At the DFT-r2SCAN level, Ca2YMg3 (P4/mmm) shows a volume of 30.1 Å3/atom. At the DFT-r2SCAN level, Ta2MoN3 (R32) (+2% [0001] uniaxial strain) shows a volume of 10.7 Å3/atom. At the DFT-r2SCAN level, Au3Ag2 (C2/m) (+2.4% biaxial strain in the (001) plane) shows a volume of 17.6 Å3/atom. According to HSEsol+SOC, YRu (Pm-3m) has a volume of 18.8 Å3/atom.